Simulation summary

At the r²SCAN level, AgPdCuSn (I-4m2) (remark: without LO-TO splitting) shows a top zone-centre optical mode of 173 cm-1.
At the r2SCAN+D3(BJ) level, As1 B2 P1 (I-42d) (-1.5% uniaxial strain parallel to [110]) (remark: without LO-TO splitting) shows a top zone-centre optical mode of 814 cm-1.
According to rVV10, Br1 I1 Sn1 (C2/m) (remark: without LO-TO splitting) has a top zone-centre optical mode of 136 cm-1.
At the PBEsol level, In2 O6 Sc1 Y1 (P1) (remark: without LO-TO splitting) shows a top zone-centre optical mode of 643 cm-1.
At the PBEsol level, Au1 In1 Zr1 (P63mc) (remark: without LO-TO splitting) shows a top zone-centre optical mode of 189 cm-1.
At the PET-OMat-S (machine-learned potential) level, Ge1 Si1 Ti2 Zr2 (P4mm) (ε_biax = +2% in the (001) plane, all other strains zero) (remark: without LO-TO splitting) shows a top zone-centre optical mode of 313 cm-1.
At the PBEsol level, Al4 As5 P3 Sb4 (Cm) (remark: without LO-TO splitting) shows a top zone-centre optical mode of 452 cm-1.
At the PET-OMAD-S (machine-learned potential) level, In3 Na3 S5 Se1 (P31m) (under 1 GPa pressure) (remark: without LO-TO splitting) shows a top zone-centre optical mode of 279 cm-1.
According to PBEsol, Cl4 Cs2 O2 Os1 (C2/m) (remark: without LO-TO splitting) has a top zone-centre optical mode of 925 cm-1.
According to PBEsol, trisodium orthovanadate (P-43m) (remark: without LO-TO splitting) has a top zone-centre optical mode of 815 cm-1.
At the HISS level, Bi1 P1 Sc2 (P63/mmc) (under 1 GPa pressure) (remark: without LO-TO splitting) shows a top zone-centre optical mode of 307 cm-1.
At the BEEF-vdW level, NiTe (R-3m) (remark: without LO-TO splitting) shows a top zone-centre optical mode of 229 cm-1.
At the PBEsol level, LaAu4Ag2 (I4/mmm) (remark: without LO-TO splitting) shows a top zone-centre optical mode of 216 cm-1.
According to r2SCAN+D3(BJ), AgF2H (P63/mmc) (remark: without LO-TO splitting) has a top zone-centre optical mode of 2059 cm-1.
At the r²SCAN level, Al2 As3 B1 (P3m1) (under 4.5 GPa pressure) (remark: without LO-TO splitting) shows a top zone-centre optical mode of 659 cm-1.
According to Stillinger-Weber (force field), Cd3 Te5 Zn2 (R3m) (remark: without LO-TO splitting) has a top zone-centre optical mode of 266 cm-1.
According to r²SCAN, niobium(II) sulfide (P-6m2) ((10-10) biaxial strain, ε = -2%) (remark: without LO-TO splitting) has a top zone-centre optical mode of 383 cm-1.
According to LDA, hcp Co (P63/mmc) (+2% uniaxial strain along [1-100]) (remark: without LO-TO splitting) has a top zone-centre optical mode of 277 cm-1.
According to r²SCAN, Al4 In1 P2 Sb3 (R3m) (under 4 GPa pressure) (remark: without LO-TO splitting) has a top zone-centre optical mode of 465 cm-1.
According to HSE06+D3(BJ), F2 H4 P2 Sn1 (C2/m) (ε_biax = -3% in the (001) plane, all other strains zero) (remark: without LO-TO splitting) has a top zone-centre optical mode of 2538 cm-1.
At the r²SCAN level, Ge3 Pb1 Si3 Sn1 (Pm) ((001) biaxial strain, ε = +0.8%) (remark: without LO-TO splitting) shows a top zone-centre optical mode of 357 cm-1.
According to HSEsol, Ga1 P1 Pt5 (P4/mmm) (remark: without LO-TO splitting) has a top zone-centre optical mode of 372 cm-1.
At the PBEsol level, magnesium carbodiimide (R-3m) (under 16 GPa pressure) (remark: without LO-TO splitting) shows a top zone-centre optical mode of 2257 cm-1.
At the PBEsol level, Ag1 Al1 Br1 Cl3 (P1) (remark: without LO-TO splitting) shows a top zone-centre optical mode of 473 cm-1.